compound; symmetry; functional; energy of formation [eV per atom]; experimental value
monoclinic Ge2TeS; No. 6; r2SCAN+rVV10; -0.1; -
InSe; I4/mmm; r2SCAN+rVV10; -0.6; InSe (phase not stated): formation enthalpy -118 kJ/mol, or -0.6115 eV/atom (298.15 K)
cubic BiPtSe; No. 198; r2SCAN; -0.4; -
orthorhombic SrGeOSe2; No. 19; r2SCAN+rVV10; -1.7; -